With DFT-r2SCAN, we obtain for Cu4TeSe5 in Pmmn a states at Fermi level with spin-orbit coupling of 0.63 per eV per atom.

With DFT-r2SCAN, we obtain for BaSrMg2Sn2 in P-3m1 a states at Fermi level with spin-orbit coupling of 0.10 per eV per atom.

Calculations on Hf4SnAsN2 in P-6m2 with DFT-r2SCAN yield a states at Fermi level with spin-orbit coupling of 0.27 per eV per atom.

Calculations on HfV8W3 in P3m1 with DFT-r2SCAN yield a states at Fermi level with spin-orbit coupling of 0.53 per eV per atom and a cohesive energy with spin-orbit coupling of 5.53 eV/atom.

With DFT-r2SCAN, we obtain for LaAuGa2 in Cmcm a states at Fermi level with spin-orbit coupling of 0.46 per eV per atom.

Calculations on ScHfGaGe3 in Amm2 with DFT-r2SCAN yield a states at Fermi level with spin-orbit coupling of 0.37 per eV per atom.

Calculations on CaNiSn in C2/m with DFT-r2SCAN yield a states at Fermi level with spin-orbit coupling of 0.55 per eV per atom.

Calculations on La4SbTe3 in I4/mmm with r²SCAN+rVV10 yield a states at Fermi level with spin-orbit coupling of 0.55 per eV per atom.